We ran r2SCAN on GdMnNi2Cu2 (Cmmm) and found that its atomic volume is 14.6 Å³/atom.